Calculated properties

crystal & space group & case & method & remark & result \\
\hline
amorphous In-Ga-Zn oxide (In:Ga:Zn = 2:2:1) & - & Ga atom (bonded to 4 O; 2.67 Å from the defect) at interstitial H (charge -1; as a hydroxyl; nearest metals In at 2.6 Å, Ga at 2.7 Å, In at 2.8 Å, Ga at 2.8 Å and In at 2.8 Å) & HSE06 on r2SCAN geometries & such values missed their lab check; a learned potential made the glass; metals trap two of the electrons, and in HSE06 such forms are almost never as stable as charge +1; includes a lasting rearrangement of the glass & ⁷¹Ga quadrupolar coupling constant C_Q 15.7 MHz \\
a bilayer of SnSSe (S-Sn-Se from the bottom) on ZrS2 in AbC AcB stacking & - & sites lettered from the bottom, anions in capitals, strained to a common lattice & rev-vdW-DF2 & not checked against measurements & dipole potential step (upper vacuum relative to lower vacuum) 345.6 mV; rigid-layer shear mode frequency 18.4 cm⁻¹; LB mode frequency (rigid-layer approximation) 35.7 cm⁻¹ \\
amorphous indium gallium zinc oxide with an atomic ratio of In:Ga:Zn = 1:1:4 & - & Zn atom (bonded to 5 O; 3.98 Å from the defect) at an O vacancy (charge +2; the missing O was bonded to 2 In and 2 Zn; nearest metals Zn at 2.2 Å, Zn at 2.2 Å, Ga at 2.7 Å, In at 2.8 Å and In at 2.9 Å) & r²SCAN & not checked against measurements; a learned potential made the glass; without the cell's charged background, about 0.2 eV higher per unit of positive charge; with the core hole its sign may differ & initial-state Zn 1s core-level binding energy shift relative to the Zn average in the defect-free film -0.13 eV; initial-state Zn 1s core-level shift (CLS) from the same atom's binding energy in the pristine structure 0.44 eV \\
rocksalt MgO & - & aluminum–fluorine complex (Al_Mg–F_O), most stable geometry for each charge state & DD-r2SCAN & the pair may not be bound; not checked against measurements & algebraically smallest eigenvalue of Pij, the elastic dipole tensor, in the +2 charge state with EF at the valence-band edge (positive if the crystal expands) 0.1 eV; intermediate principal double-force moment of the defect (elastic dipole, positive = expansive), charge +2, Fermi level at the top of the valence band 0.1 eV; elastic dipole tensor, max. principal value (q = +2, EF at VBM, > 0 for expansion) 2.2 eV \\
DB_In (back bonds to 2 P + 1 O) near the Al₂O₃/InP interface on the In-terminated (001) face of InP & - & 0.4 Å into the InP from interface 2, the lower cation-terminated (001) face of InP against Al2O3, total charge 0, reaction: In• + NH3 → In-NH2 + H & RPBE + transition-state theory with a kT/h prefactor & one path at one site in one model; the released atom ends up bonded, not free; not checked against measurements & log10 kr (s⁻¹, ZPE-corrected, T = 125 °C) 4.1; log10 kr (s⁻¹, ZPE-corrected, T = 400 °C) 7.9 \\
Pd(111) (clean surface) & - & ordered monolayer of the carboxylic acid C5H10O2 (R-COOH → RCOO* + ½ H2, R = butyl), areal density 3.81 nm⁻², 1-molecule supercell & rev-vdW-DF2 & this kind of calculation missed its lab check; r2SCAN+rVV10's magnetism here may be an artefact; such changes were mostly too negative & change in work function after coating (Δφ) -0.95 eV \\
atomic H on CO-precovered (8.6 nm⁻²) Ni/Si-terminated NiSi(111) & - & in-plane cell area 1.16 nm² & r2SCAN+rVV10//rev-vdW-DF2 & the same calculation in rev-vdW-DF2 missed its lab check on clean surfaces; the surface itself rearranges & formation energy referenced to gas-phase H₂ -0.35 eV; change in adsorption energy relative to the clean surface (positive = weaker binding) 0.39 eV \\
α-In₂Se₃-type monolayer of AlInSeTe₂ with Te-Al-Se-In-Te stacking from the bottom & - & ref. polar phase with the 4-coordinated metal on the bottom, AbCaB stacking with both metals 6-coordinated and the central anion centred, fully relaxed lattice & LDA & not checked against measurements; the gap closes away from the polar form, so it's sensitive to the k-mesh & ΔE relative to the polar phase 250.59 meV per 5-atom cell \\
sphalerite-type CdTe & - & substitutional niobium impurity at the cadmium site & DD-RSH-CAM & spin-orbit coupling matters here, and is left out; less sure for a partly filled d or f shell; a charge may not be stable & (2+/1+) defect level above the top of the valence band 0.09 eV; (2+/1+) defect level below the bottom of the conduction band 1.87 eV \\
reaction Hf(N(CH3)2)2Cp(NH)* + H* → Hf(N(CH3)2)Cp(NH)* + HN(CH3)2* on Hf/N-terminated HfN(100) & - & - & harmonic transition-state theory on r2SCAN+rVV10//rev-vdW-DF2 & the same calculation in rev-vdW-DF2 missed its lab check on barriers; the barrier may be far too high, as the path may not begin at the reactant's lowest pose & log10 of the forward reaction rate per site in s⁻¹ at unit coverages and 200 °C -9.6; log10 of the forward reaction rate per site in s⁻¹ at unit coverages and 300 °C -5.7; log10 of the forward reaction rate per site in s⁻¹ at unit coverages and 400 °C -2.9; log10 kb (s⁻¹ per site, unit coverages) at 300 °C -0.5 \\
MoSi₂ & I4/mmm & brittle cleavage along a (001) sheet of Mn solutes occupying Mo lattice sites, C11b, Mn areal density 2.44 atoms/nm², i.e. 1 per 4 primitive cells of the cleavage plane, no net charge, cleavage between layers separated by 1.33 Å, symmetric Si termination & r²SCAN & - & normal traction Tn at rigid opening δ = 0.25 Å 27.0 GPa; normal traction Tn at rigid opening δ = 0.45 Å 33.6 GPa; normal traction Tn at rigid opening δ = 0.55 Å 34.2 GPa; normal traction Tn at rigid opening δ = 0.65 Å 33.7 GPa; normal traction Tn at rigid opening δ = 0.9 Å 30.0 GPa; normal traction Tn at rigid opening δ = 1.4 Å 16.8 GPa \\
transition state of the gas-phase silylation Pt(CH3)3Cp + SiH4 → Pt(SiH3)(CH3)2Cp + CH4 & - & reaction step 1 of 2 on the singlet potential energy surface & ωB97X-D3(BJ) & - & magnitude of the imaginary vibrational frequency 45 cm⁻¹; length of the extra platinum-hydrogen bond connecting the two reaction partners 1.62 Å; MBO of the extra Pt–H bond between the two reactants 0.47; length of the extra carbon-silicon bond connecting the two reaction partners 2.72 Å; MBO of the extra C–Si bond between the two reactants 0.17; Hirshfeld partial charge summed over the first reactant's atoms 0.00 e \\